First-principles data

1. the reaction Al(CH3CH(CH2)CH3)2* + ZrF4* → Al(CH3CH(CH2)CH3)2F* + ZrF3* on Al-terminated D023-ZrAl3(110): rev-vdW-DF2 (remark: the saddle has no imaginary mode on a rigid slab) Zr-F separation at the saddle point for the dissociating bond 2.78 Å, length of the forming Al-F bond in the transition state 1.97 Å, Bader charge on the adsorbate in the transition state (net) -1.24 e, ZPE correction to the forward barrier -0.03 eV